SCAN predicts that BaSrCdB<sub>2</sub>O<sub>6</sub> [Cm, No. 8] (remark: doubtful: it includes the strain energy of another functional's geometry) has an alloy formation enthalpy from the C2/m parent compounds Ba<sub>2</sub>CdB<sub>2</sub>O<sub>6</sub> and Sr<sub>2</sub>CdB<sub>2</sub>O<sub>6</sub> of 8.411 meV/atom.